Task: estimate the harmonic transition-state theory on optB88-vdW//rev-vdW-DF2 result for MoOI3(ads) → MoOI2(ads) + I(ads) on hexagonal MoSi2(10-11) (Si termination) (remark: the same calculation in rev-vdW-DF2 missed its lab check on barriers; the surface itself rearranges).
Answer: log10 of the forward rate constant in s⁻¹ (200 °C) 12.3, log10 of the forward rate constant in s⁻¹ (300 °C) 12.3, log10 of the forward rate constant in s⁻¹ (400 °C) 12.3 and log10 of the backward rate constant in s⁻¹ (300 °C, per site at unit coverages) 4.8

Q: What does r2SCAN+rVV10 give for the antipolar Pbca phase of ZrO2 with Ni substituted on 9.38% of the cation sites and 4.69% of the O sites vacant for charge compensation (no applied stress, one SQS realization with cell contents Zr29Ni3O61) (remark: not checked against measurements)?
A: The energy relative to the polar Pca21 phase is -12.0 meV per formula unit.

Q: What does r2SCAN+rVV10 give for the ligand transfer F* + BCl3 → Cl* + BFCl2, which hands Cl to a top Mg atom (originally bonded to 5 F) on MgF2(110) facet (surface area of 1.58 nm² per cell) (remark: the ligand ends on another atom)?
A: The Cl-Mg distance in the product between the atoms that were meant to bond is 3.78 Å.

Task: estimate the r2SCAN-D4//ωB97X-D3(BJ) result for the gas-phase ion-pair dissociation e⁻ + SnClBr3 → SnBr3⁺ + Cl⁻ + e⁻ (remark: not checked against measurements).
Answer: thermochemical threshold energy at 0 K 8.15 eV